Simulation summary

amorphous SiO2 with 1.4 free OH per nm², etch step (*O)SiF3 + H2O(g) → *OH + SiF3(OH)(g) (H2O breaking the last Si-O back bond; once the site has reacted with 2 HF), at the Si that starts bonded to F at 1.56, F at 1.57, F at 1.58 and O at 1.59 Å, whose 1.59 Å bond breaks, 1.45 nm² cell
functional: r²SCAN+rVV10
remark: one patch of a glass that a learned potential made; one site of one small amorphous model; the surface is metastable, as it has a lower form
computed pre-reaction bandgap of the thin slab with surface states: 5.93 eV
computed electronic band gap of the thin slab in the transition structure, with surface states included: 5.84 eV
computed electronic gap of the thin product slab (surface states included, no gas-phase products present): 5.93 eV

P-site vacancy close to the Al2O3/InP(001) interface (In-terminated substrate), IF 1, upper cation-terminated (001) InP face against Al2O3, depth 8.0 Å in InP, NN: 4 In
functional: r2SCAN meta-GGA
remark: one site in one model; a metastable level in HSE06; the same calculation in HSE06 missed its lab check
ε(+1/0) − E_VBM, InP: 0.84 eV
ε(0/-1) − E_VBM, InP: 0.71 eV

baddeleyite-type HfO2, W interstitial, net spin moment: 0 μB for charge +4, 1 μB for charge +3
functional: HSE06 hybrid DFT
remark: the spin is unsure; a lower electronic state was found; an unsure charge correction; the host also self-traps holes; such values missed their lab check
free-to-bound emission linewidth at 0 K (hole capture in charge state +3): 0.50 eV

a-InZnO (In:Zn = 5:1), O atom (bonded to 4 In at 2.13 to 2.23 Å), pristine structure from quench run 7
functional: LAK on r²SCAN geometries
remark: such values missed their lab check; a learned potential made the glass; the sign means little, as η is near 1
nuclear quadrupole coupling constant C_Q of ¹⁷O: 2.21 MHz

gaseous Sb(OH)(OiPr)2, name: hydroxodiisopropoxoantimony
functional: binary-encounter-Bethe (BEB) theory on Hartree-Fock orbitals with an ωB97M-V threshold
remark: this method missed its lab check
total electron ionization (EI) cross-section maximum: 23.5 Å²

amorphous mixed oxide of indium, gallium and zinc in the atomic proportions 1:3:6, O atom (bonded to 2 Ga and 1 Zn; 2.72 Å from the defect) at an O vacancy holding one H (charge -1; as H on metal; the missing O was bonded to 2 Ga and 1 Zn; nearest metals Ga at 1.7 Å, Zn at 1.9 Å, Ga at 2.5 Å, Zn at 3.2 Å and Ga at 3.3 Å)
functional: LAK on r²SCAN geometries
remark: such values missed their lab check; a learned potential made the glass; it may ionize in a larger cell; metals trap two of the electrons, and in HSE06 such forms are almost never as stable as charge +1
nuclear quadrupole coupling constant C_Q of ¹⁷O: 5.14 MHz

a-GaZnO (Ga:Zn = 1:1), O atom (bonded to 2 Ga and 1 Zn; to 1 Ga and 2 Zn without the defect; 3.83 Å from the defect) at an O vacancy (charge +2; the missing O was bonded to 2 Ga and 1 Zn; nearest metals Ga at 2.0 Å, Ga at 2.1 Å, Zn at 2.1 Å, Ga at 2.2 Å and Ga at 3.2 Å)
functional: LAK on r²SCAN geometries
remark: such values missed their lab check; a learned potential made the glass; includes a lasting rearrangement of the glass
nuclear quadrupole coupling constant C_Q of ¹⁷O: 5.40 MHz

the reaction CH3I* → CH3* + I* on Al/Cu-terminated η2-CuAl(001) (axes b < c < a)
functional: RPBE//rev-vdW-DF2
remark: not checked against measurements
ΔE of reaction with adsorbates at infinite separation: -1.91 eV

zinc-blende CdTe, defect pair of an In-for-Cd substitution and a missing Te atom, charge +1, atom: Te with 3 Cd at 2.81 to 2.84 Å and 1 In at 3.11 Å, 3.1 Å from the defect
functional: HSE06 ΔSCF on r²SCAN geometries
remark: such values missed their lab check, which had only other elements
Te 3d binding energy shift with respect to the pristine bulk: 0.02 eV

F-Si(100) surface (2×1, 1 F on each dimer atom), etch step (*Si)2SnF2 → the surface without it + SnF2(g) (SnF2 leaving; once the site has reacted with 1 F2; Sn in place of the reacting Si atom), 1.18 nm² supercell
functional: r²SCAN+rVV10
remark: its k-points omit Γ, so the gap may be too wide
computed pre-reaction bandgap of the thin slab with surface states: 1.40 eV
computed electronic gap of the thin product slab (surface states included, no gas-phase products present): 0.92 eV

W on Mo's site in a stack of monoclinic HfO2(010) between Mo(110) electrodes with 5.6 more O per nm², interface 1, electrode-side interfacial plane, coordination 9 Mo + 2 O, 9.4×10^13 cm^-2
functional: HSE06 hybrid DFT
remark: one site in one model; a hybrid's energy for a metal is a doubtful reference; not checked against measurements
formation energy at the electrode's Fermi level (against bcc W and bcc Mo): 0.29 eV

the reaction CH3CHC* → CH2CHC* + H* on Si/Ti-terminated C54-TiSi2(131) (axes a < b < c)
functional: optB88-vdW//rev-vdW-DF2
remark: the same calculation in rev-vdW-DF2 missed its lab check
E_a from the adsorbed reactant: 0.39 eV